According to r2SCAN+rVV10, Tl2InAlP4 (thallium indium aluminum phosphide) (I-4, tetragonal) has a magnetic moment per atom of 0.00 μB per atom.
At the r2SCAN level, La2ScZrN4 (lanthanum scandium zirconium nitride) (P-3m1, trigonal) shows a magnetic moment per atom of 0.00 μB per atom.
At the r2SCAN level, ZnBeCu7Pt16Lu7 (Imm2, orthorhombic) shows a magnetic moment per atom of 0.00 μB per atom.
According to r2SCAN, Ba3Sr3RhSb2 (barium strontium rhodium antimonide) (P-62m, hexagonal) has a magnetic moment per atom of 0.00 μB per atom.
According to r2SCAN, AcGe2 (I41/amd) has a magnetic moment per atom of 0.00 μB per atom.
According to r2SCAN, InGaTe2 (indium gallium telluride) (R3m, rhombohedral) has a magnetic moment per atom of 0.00 μB per atom.
According to HSE06, W2Ta2Sc3CsO16 (P2/c, monoclinic) has a magnetic moment per atom of 0.00 μB per atom.
According to r2SCAN, B-type lutetium pyrosilicate has a magnetic moment per atom of 0.00 μB per atom.